- Hf₃PbSe₈ (Cmmm), -1.5% [010] uniaxial strain: SevenNet-l3i5 (machine-learned potential) energy relative to the unstrained structure 1.549 meV per atom, uniaxial stress (tension positive) -1.180 GPa
- Ga₂SeS (P6̄m2), -0.8% [112̄0] uniaxial strain: PET-MAD-S 1.6+D3(BJ) (machine-learned potential) energy relative to the unstrained structure 0.499 meV per atom, uniaxial stress (tension positive) -0.856 GPa
- TaNbC2 (P-6m2), +0.75% biaxial strain in the (10-10) plane: r2SCAN (remark: doubtful: it includes the strain energy of another functional's geometry) energy relative to the unstrained structure -1.334 meV per atom
- GaIn₂BiSe₆ (R3), +5.4% [112̄0]/[0001] shear strain: PET-OMat-S (machine-learned potential) energy relative to the unstrained structure 3.562 meV per atom, shear stress σs 0.778 GPa
- HfZrGeN (R3m), +1.5% [0001] uniaxial strain: PBEsol (remark: doubtful) energy relative to the unstrained structure 1.490 meV per atom
- Hf2ZrTiO8 (Pmm2), -1% biaxial strain in the (001) plane: MACE-MPA-0 (machine-learned potential) energy relative to the unstrained structure 1.210 meV per atom, mean in-plane stress σ∥ (positive = tensile) -0.949 GPa
- InCd₃ (Immm), -1.6% [100] uniaxial strain: PBE+D3(BJ) (remark: doubtful) energy relative to the unstrained structure 1.733 meV per atom
- Ga₂PSb (P4̄m2), +2.4% biaxial strain parallel to (001), zero out-of-plane strain: CHGNet 0.3.0+D3(BJ) (machine-learned potential) (remark: doubtful: it relaxed to a cell whose proportions differ from the given one's by over 8%) energy relative to the unstrained structure 10.26 meV per atom, mean in-plane stress σ∥ (positive = tensile) 2.635 GPa
- W₂GeSi₃ (Cm), (001) biaxial strain, ε = -3.6%: MACE-MPA-0 (machine-learned potential) energy relative to the unstrained structure 64.42 meV per atom, mean in-plane stress σ∥ (positive = tensile) -21.02 GPa
- AlTi₃HfN₃ (P3̄m1), under uniaxial strain of +1% in the [0001] direction, other dimensions fixed: CHGNet 0.3.0 (machine-learned potential) energy relative to the unstrained structure 0.757 meV per atom, uniaxial stress (tension positive) 2.076 GPa
- stishovite (silica) (P4₂/mnm), +2.4% [110] uniaxial strain: BKS (force field) energy relative to the unstrained structure 7.951 meV per atom, uniaxial stress (tension positive) 13.47 GPa
- Na2CaOF2 (P4/mmm), -1% biaxial strain in the (001) plane: PBEsol energy relative to the unstrained structure 1.464 meV per atom, mean in-plane stress σ∥ (positive = tensile) -1.130 GPa
- wurtzite boron phosphide (P6₃mc), +3% [112̄0] uniaxial strain: RPBE energy relative to the unstrained structure 12.09 meV per atom, uniaxial stress (tension positive) 10.41 GPa
- ThRh2Si2 (I4/mmm), -1.2% biaxial strain in the (100) plane: PET-OMat-S (machine-learned potential) energy relative to the unstrained structure 3.954 meV per atom, mean in-plane stress σ∥ (positive = tensile) -3.143 GPa
- H2CdO2 (P-3m1), -1% biaxial strain in the (0001) plane: PBE+D3(BJ) energy relative to the unstrained structure 1.019 meV per atom, mean in-plane stress σ∥ (positive = tensile) -1.470 GPa
- NaNbO3 (R3m), +1.5% biaxial strain in the (0001) plane, other dimensions held: r2SCAN energy relative to the unstrained structure 6.079 meV per atom, mean in-plane stress σ∥ (positive = tensile) 4.961 GPa
- NbZrHfN₃ (P3m1), (0001) biaxial strain, ε = +0.5%: PET-OMat-S (machine-learned potential) energy relative to the unstrained structure 0.621 meV per atom, mean in-plane stress σ∥ (positive = tensile) 1.745 GPa
- HZO (Pc), (001) biaxial strain, ε = -4.5%: PET-MAD-S 1.6 (machine-learned potential) energy relative to the unstrained structure 72.43 meV per atom, mean in-plane stress σ∥ (positive = tensile) -24.24 GPa
- Al₂NP (R3m), (0001) biaxial strain, ε = +1.2%: LDA energy relative to the unstrained structure 2.683 meV per atom, mean in-plane stress σ∥ (positive = tensile) 2.608 GPa
- Li4Cu2GeSb (P-4m2), +2.4% biaxial strain in the (100) plane: MACE-MPA-0 (machine-learned potential) energy relative to the unstrained structure 6.839 meV per atom, mean in-plane stress σ∥ (positive = tensile) 2.949 GPa
- TaBiPb₂O₆ (Amm2), (001) biaxial strain, ε = +0.8%: SevenNet-0 (machine-learned potential) energy relative to the unstrained structure 0.758 meV per atom, mean in-plane stress σ∥ (positive = tensile) 0.852 GPa
- LaAg2 (Imma), +3% biaxial strain in the (010) plane: MACE-MPA-0 (machine-learned potential) energy relative to the unstrained structure 12.48 meV per atom, mean in-plane stress σ∥ (positive = tensile) 2.573 GPa
- karrooite (magnesium dititanate) (Cmcm), +2.25% [010]/[001] shear strain: GFN1-xTB (tight binding) energy relative to the unstrained structure 0.982 meV per atom, shear stress σs 1.408 GPa
- rhombohedral molybdenum disulfide, +1% biaxial strain parallel to (0001), zero out-of-plane strain: PET-MAD-S 1.6+D3(BJ) (machine-learned potential) energy relative to the unstrained structure 3.383 meV per atom, mean in-plane stress σ∥ (positive = tensile) 2.913 GPa